Calculated properties

Zr2TiNb3N6 (space group P3m1, no. 156), Ti_Nb^0 (site 2 of 3), pure-element reservoirs, 48-atom supercell by vdW-DF3-opt1 (remark: doubtful: it includes the strain energy of another functional's geometry) => formation energy E_f -0.80 eV
Ta3Nb4 (space group I4/mmm), (110) surface, 4.6 Å film by HSE => WF 4.51 eV
Ca2CrTaO6 (space group C2/m, no. 12), Ni_Cr, 1 of 4 replaced by r²SCAN (remark: not the ground state) => net magnetic moment of the simulation cell (spin only) 10 Bohr magnetons, maximum atom-resolved spin moment 2.393 Bohr magnetons
AlZn5SeTe5 (space group P1, no. 1), close dopant pair by AM05 (remark: doubtful: it includes the strain energy of another functional's geometry) => E_int of the pair (< 0 for attraction) -0.715 eV
Sr2AuAg3Al4 (space group P-4m2), neutral He interstitial, 30-atom cell by r2SCAN+SOC => electronic DOS in a window of about ±0.4 eV centered on the Fermi energy 0.429 states/eV per atom
Zr5Rh2Pt (space group Fmmm, no. 69), Ag_Rh, 1 of 8 replaced by SOGGA11 => electronic DOS in a window of about ±0.4 eV centered on the Fermi energy 1.086 states/eV per atom
CaLaPd4Ga2 (space group P-6m2), (11-20) surface, 8.7 Å film by PET-OMAD-S (machine-learned potential) => surface energy σ 1.03 J/m2
(0001)-oriented TiCo3 surface (space group P6_3/mmc, no. 194), 6.2 Å thick film by MEAM (force field) => surface energy σ 2.46 J/m2
(001)-oriented Ca2Pd6Ga surface (space group C2/m, no. 12), 17.6 Å thick film by MS-PBEl (remark: doubtful: it includes the strain energy of another functional's geometry) => surface energy σ 0.93 J/m2
LaAg8Zn4 (space group I4/mmm, no. 139) by GGA-PBEsol => electronic DOS in a window of about ±0.4 eV centered on the Fermi energy 0.416 states/eV per atom
(110)-oriented Rb2RhCo2S4 surface (space group Fmmm, no. 69), 4.9 Å thick film by HISS => maximum atom-resolved spin moment 2.030 Bohr magnetons
Ti3Ir2Pt (space group P4/mmm) by SevenNet-l3i5 (machine-learned potential) (remark: without LO-TO splitting) => ω_max(Γ) 265 cm^-1
Cu5Zn2Al, (100) film, approximately 7 Å in thickness, {110}-oriented in the parent tetragonal frame, tin in place of the outermost aluminum by HISS => calculated band gap 0.00 eV
Ir2PdSi2 (space group P4/mbm) by r2SCAN+SOC => cell volume per atom 13.7 Å^3/atom
Sr2Mg4SnGe3 (space group P-4m2, no. 115), V_Mg^0 (site 3 of 3), 30-atom supercell by r²SCAN => average outward movement of the atoms coordinating the defect site -0.278 Å, largest displacement of a host atom 0.720 Å
Zr2Ge (space group I4/mcm), (101) surface, 10.4 Å film by DFT-LDA => WF 3.28 eV
(11-20)-oriented V2CoNi2Si4 surface (space group P3m1, no. 156), 7.5 Å thick film by GGA-PBEsol => electronic DOS in a window of about ±0.2 eV centered on the Fermi energy 0.719 states/eV per atom, electron spin polarization in an energy window around EF 8.44 %, maximum atom-resolved spin moment 2.221 Bohr magnetons
Sb2AsTeSe (space group C2/m, no. 12) by r2SCAN+D3(BJ) => cell volume per atom 28.5 Å^3/atom
BiSbSeTe2, Ge_Sb in a sheet, 1 of 7 replaced by HSE12s (remark: doubtful) => net magnetic moment of the simulation cell (spin only) 1 Bohr magnetons
TeSO4 (space group Cc, no. 9), V_O^0 (site 1 of 4), pure-element reservoirs, 24-atom supercell by SevenNet-0 (machine-learned potential) => formation energy E_f 2.49 eV
(10-10)-oriented ordered K2.5Li0.5Sb surface (space group R-3m, no. 166), 8.6 Å thick film by r²SCAN => WF 2.46 eV
Nb14WZn (space group P4/mmm, no. 123), V_Nb^0 (site 4 of 5), 32-atom supercell by GGA-PBEsol => electronic DOS in a window of about ±0.4 eV centered on the Fermi energy 1.091 states/eV per atom
BaZn2Sb2 (space group P-3m1, no. 164) by PET-OMAD-S (machine-learned potential) => elastic stiffness coefficient c44 1.38 GPa, νH 0.416
Sr2Au3Ga4Sb (space group C222, no. 21), In_Ga (site 1 of 3), 1 of 12 replaced by r²SCAN => ΔE_sub 0.06 eV